First-principles data

amorphous ternary oxide containing gallium and zinc in a mole ratio of 1 to 5, Zn atom (bonded to 4 O; to 5 O without the defect; 1.86 Å from the defect) at an O vacancy (charge 0; the missing O was bonded to 4 Zn; nearest metals Zn at 1.6 Å, Zn at 1.7 Å, Zn at 1.9 Å, Zn at 2.4 Å and Zn at 3.1 Å); DFT (r2SCAN) (remark: not checked against measurements; a learned potential made the glass; with the core hole its sign may differ); initial-state Zn 1s core-level shift (CLS) from the mean Zn binding energy in the defect-free film 0.16 eV; initial-state zinc 1s core-electron binding energy minus that of the same atom without the defect 0.34 eV